Relaxed structures from a DFT study of these cases:
- a bilayer of BiTeI (Te-Bi-I from the bottom) on BiTeI (I-Bi-Te from the bottom) in AcB CaB stacking; sites lettered from the bottom, anions in capitals
- a bilayer of BiTeI (Te-Bi-I from the bottom) on BiTeI (I-Bi-Te from the bottom) midway between AcB CaB and AcB AbC stacking; sites lettered from the bottom, anions in capitals
- a bilayer of BiTeI (Te-Bi-I from the bottom) on BiTeI (I-Bi-Te from the bottom) in AcB BcA stacking; sites lettered from the bottom, anions in capitals
- a bilayer of BiTeI (Te-Bi-I from the bottom) on BiTeI (I-Bi-Te from the bottom) sliding from AcB CaB to AcB AbC stacking; sites lettered from the bottom, anions in capitals
- a bilayer of BiTeI (Te-Bi-I from the bottom) on BiTeI (I-Bi-Te from the bottom) with its upper layer shifted 1/6 of the cell's long diagonal from AcB BcA stacking; sites lettered from the bottom, anions in capitals
- a bilayer of BiTeI (Te-Bi-I from the bottom) on BiTeI (I-Bi-Te from the bottom) with its upper layer shifted 5/12 of the cell's long diagonal from AcB BcA stacking; sites lettered from the bottom, anions in capitals

They can include metastable forms, forms that only their symmetry keeps from distorting, and reference structures, such as a clean host or a free molecule. Many lattices were held, and may come from another functional.

A free-standing sheet (2 Bi, 2 I and 2 Te atoms), relaxed in r2SCAN+rVV10:
6
Lattice="3.7691 -2.1761 0 3.7691 2.1761 0 0 0 25" pbc="T T F"
I 5.025 0 6.647
Bi 2.513 0 8.724
Te 0 0 10.442
Te 0 0 14.558
Bi 2.513 0 16.276
I 5.025 0 18.353

A free-standing sheet (2 Bi, 2 I and 2 Te atoms), relaxed in r2SCAN+rVV10 with the layers' lateral shift held:
6
Lattice="3.7691 -2.1761 0 3.7691 2.1761 0 0 0 25" pbc="T T F"
I 5.027 0 6.822
Bi 2.517 0 8.9
Te 7.533 0 10.619
Te 1.262 0 14.381
Bi 3.762 0 16.1
I 6.283 0 18.178

A free-standing sheet (2 Bi, 2 I and 2 Te atoms), relaxed in r2SCAN+rVV10:
6
Lattice="3.7691 -2.1761 0 3.7691 2.1761 0 0 0 25" pbc="T T F"
I 5.025 0 7.092
Bi 2.513 0 9.172
Te 0 0 10.892
Te 2.513 0 14.109
Bi 5.025 0 15.828
I 0 0 17.907

A free-standing sheet (2 Bi, 2 I and 2 Te atoms), relaxed in r2SCAN+rVV10 with the layers' lateral shift held:
6
Lattice="3.7691 -2.1761 0 3.7691 2.1761 0 0 0 25" pbc="T T F"
I 5.021 0 7.045
Bi 2.514 0 9.124
Te 0.003 0 10.844
Te 3.138 0 14.156
Bi 5.66 0 15.876
I 0.625 0 17.955

A free-standing sheet (2 Bi, 2 I and 2 Te atoms), relaxed in r2SCAN+rVV10 with the layers' lateral shift held:
6
Lattice="3.7691 -2.1761 0 3.7691 2.1761 0 0 0 25" pbc="T T F"
I 5.02 0 7.013
Bi 2.518 0 9.092
Te 0 0 10.811
Te 3.769 0 14.189
Bi 6.287 0 15.908
I 1.251 0 17.987

A free-standing sheet (1 Bi, 1 I and 1 Te atoms), relaxed in r2SCAN+rVV10:
3
Lattice="3.7427 -2.1761 0 3.7427 2.1761 0 0 0 18" pbc="T T F"
Te 7.479 0 7.096
Bi 2.494 0 8.818
I 4.998 0 10.904

A free-standing sheet (1 Bi, 1 I and 1 Te atoms), relaxed in r2SCAN+rVV10:
3
Lattice="3.7955 -2.1761 0 3.7955 2.1761 0 0 0 18" pbc="T T F"
Te 0.007 0 7.111
Bi 2.531 0 8.818
I 5.053 0 10.889

A free-standing sheet (2 Bi, 2 I and 2 Te atoms), relaxed in rev-vdW-DF2:
6
Lattice="3.7705 -2.1769 0 3.7705 2.1769 0 0 0 25" pbc="T T F"
I 5.027 0 6.674
Bi 2.514 0 8.762
Te 0 0 10.503
Te 0 0 14.497
Bi 2.514 0 16.238
I 5.027 0 18.326

A free-standing sheet (2 Bi, 2 I and 2 Te atoms), relaxed in rev-vdW-DF2 with the layers' lateral shift held:
6
Lattice="3.7705 -2.1769 0 3.7705 2.1769 0 0 0 25" pbc="T T F"
I 5.028 0 6.846
Bi 2.519 0 8.934
Te 7.535 0 10.677
Te 1.263 0 14.323
Bi 3.762 0 16.066
I 6.286 0 18.154

A free-standing sheet (2 Bi, 2 I and 2 Te atoms), relaxed in rev-vdW-DF2:
6
Lattice="3.7705 -2.1769 0 3.7705 2.1769 0 0 0 25" pbc="T T F"
I 5.027 0 7.138
Bi 2.514 0 9.229
Te 0 0 10.975
Te 2.514 0 14.026
Bi 5.027 0 15.77
I 0 0 17.861

A free-standing sheet (2 Bi, 2 I and 2 Te atoms), relaxed in rev-vdW-DF2 with the layers' lateral shift held:
6
Lattice="3.7705 -2.1769 0 3.7705 2.1769 0 0 0 25" pbc="T T F"
I 5.022 0 7.088
Bi 2.515 0 9.179
Te 0.003 0 10.924
Te 3.139 0 14.077
Bi 5.664 0 15.821
I 0.624 0 17.911

A free-standing sheet (2 Bi, 2 I and 2 Te atoms), relaxed in rev-vdW-DF2 with the layers' lateral shift held:
6
Lattice="3.7705 -2.1769 0 3.7705 2.1769 0 0 0 25" pbc="T T F"
I 5.021 0 7.053
Bi 2.52 0 9.143
Te 0 0 10.887
Te 3.771 0 14.113
Bi 6.29 0 15.857
I 1.251 0 17.947

A free-standing sheet (1 Bi, 1 I and 1 Te atoms), relaxed in rev-vdW-DF2:
3
Lattice="3.7441 -2.1769 0 3.7441 2.1769 0 0 0 18" pbc="T T F"
Te 7.481 0 7.081
Bi 2.495 0 8.823
I 4.999 0 10.919

A free-standing sheet (1 Bi, 1 I and 1 Te atoms), relaxed in rev-vdW-DF2:
3
Lattice="3.7969 -2.1769 0 3.7969 2.1769 0 0 0 18" pbc="T T F"
Te 0.007 0 7.096
Bi 2.532 0 8.823
I 5.055 0 10.904

A free-standing sheet (2 Bi, 2 I and 2 Te atoms), relaxed in optB86b-vdW:
6
Lattice="3.7591 -2.1703 0 3.7591 2.1703 0 0 0 25" pbc="T T F"
I 5.012 0 6.674
Bi 2.506 0 8.763
Te 0 0 10.508
Te 0 0 14.492
Bi 2.506 0 16.237
I 5.012 0 18.326

A free-standing sheet (2 Bi, 2 I and 2 Te atoms), relaxed in optB86b-vdW with the layers' lateral shift held:
6
Lattice="3.7591 -2.1703 0 3.7591 2.1703 0 0 0 25" pbc="T T F"
I 5.013 0 6.846
Bi 2.511 0 8.936
Te 7.512 0 10.681
Te 1.259 0 14.319
Bi 3.751 0 16.065
I 6.267 0 18.154

A free-standing sheet (2 Bi, 2 I and 2 Te atoms), relaxed in optB86b-vdW:
6
Lattice="3.7591 -2.1703 0 3.7591 2.1703 0 0 0 25" pbc="T T F"
I 5.012 0 7.135
Bi 2.506 0 9.228
Te 0 0 10.977
Te 2.506 0 14.024
Bi 5.012 0 15.772
I 0 0 17.864

A free-standing sheet (2 Bi, 2 I and 2 Te atoms), relaxed in optB86b-vdW with the layers' lateral shift held:
6
Lattice="3.7591 -2.1703 0 3.7591 2.1703 0 0 0 25" pbc="T T F"
I 5.007 0 7.085
Bi 2.508 0 9.177
Te 0.003 0 10.925
Te 3.129 0 14.076
Bi 5.646 0 15.823
I 0.622 0 17.914

A free-standing sheet (2 Bi, 2 I and 2 Te atoms), relaxed in optB86b-vdW with the layers' lateral shift held:
6
Lattice="3.7591 -2.1703 0 3.7591 2.1703 0 0 0 25" pbc="T T F"
I 5.006 0 7.051
Bi 2.512 0 9.142
Te 0 0 10.889
Te 3.759 0 14.111
Bi 6.271 0 15.858
I 1.247 0 17.949

A free-standing sheet (1 Bi, 1 I and 1 Te atoms), relaxed in optB86b-vdW:
3
Lattice="3.7328 -2.1703 0 3.7328 2.1703 0 0 0 18" pbc="T T F"
Te 7.459 0 7.078
Bi 2.488 0 8.824
I 4.984 0 10.922

A free-standing sheet (1 Bi, 1 I and 1 Te atoms), relaxed in optB86b-vdW:
3
Lattice="3.7854 -2.1703 0 3.7854 2.1703 0 0 0 18" pbc="T T F"
Te 0.007 0 7.093
Bi 2.524 0 8.824
I 5.04 0 10.907

A free-standing sheet (2 Bi, 2 I and 2 Te atoms), relaxed in LDA:
6
Lattice="3.7077 -2.1406 0 3.7077 2.1406 0 0 0 25" pbc="T T F"
I 4.944 0 6.802
Bi 2.472 0 8.844
Te 0 0 10.568
Te 0 0 14.432
Bi 2.472 0 16.156
I 4.944 0 18.198

A free-standing sheet (2 Bi, 2 I and 2 Te atoms), relaxed in LDA with the layers' lateral shift held:
6
Lattice="3.7077 -2.1406 0 3.7077 2.1406 0 0 0 25" pbc="T T F"
I 4.943 0 6.98
Bi 2.477 0 9.023
Te 7.411 0 10.749
Te 1.24 0 14.251
Bi 3.7 0 15.977
I 6.183 0 18.02

A free-standing sheet (2 Bi, 2 I and 2 Te atoms), relaxed in LDA:
6
Lattice="3.7077 -2.1406 0 3.7077 2.1406 0 0 0 25" pbc="T T F"
I 4.944 0 7.286
Bi 2.472 0 9.334
Te 0 0 11.066
Te 2.472 0 13.935
Bi 4.944 0 15.665
I 0 0 17.714

A free-standing sheet (2 Bi, 2 I and 2 Te atoms), relaxed in LDA with the layers' lateral shift held:
6
Lattice="3.7077 -2.1406 0 3.7077 2.1406 0 0 0 25" pbc="T T F"
I 4.938 0 7.234
Bi 2.474 0 9.281
Te 0.003 0 11.012
Te 3.087 0 13.989
Bi 5.571 0 15.718
I 0.612 0 17.766

A free-standing sheet (2 Bi, 2 I and 2 Te atoms), relaxed in LDA with the layers' lateral shift held:
6
Lattice="3.7077 -2.1406 0 3.7077 2.1406 0 0 0 25" pbc="T T F"
I 4.937 0 7.198
Bi 2.478 0 9.244
Te 0 0 10.974
Te 3.708 0 14.026
Bi 6.186 0 15.756
I 1.229 0 17.802

A free-standing sheet (1 Bi, 1 I and 1 Te atoms), relaxed in LDA:
3
Lattice="3.6817 -2.1406 0 3.6817 2.1406 0 0 0 18" pbc="T T F"
Te 7.357 0 7.113
Bi 2.454 0 8.835
I 4.916 0 10.887

A free-standing sheet (1 Bi, 1 I and 1 Te atoms), relaxed in LDA:
3
Lattice="3.7336 -2.1406 0 3.7336 2.1406 0 0 0 18" pbc="T T F"
Te 0.007 0 7.129
Bi 2.49 0 8.835
I 4.971 0 10.871

A free-standing sheet (2 Bi, 2 I and 2 Te atoms), relaxed in r2SCAN+rVV10 with the layers' lateral shift held:
6
Lattice="3.7691 -2.1761 0 3.7691 2.1761 0 0 0 25" pbc="T T F"
I 5.021 0 6.925
Bi 2.517 -0.007 9.004
Te 3.769 -2.169 10.723
Te 3.769 0.537 14.277
Bi 6.286 0.551 15.996
I 1.252 0.544 18.075
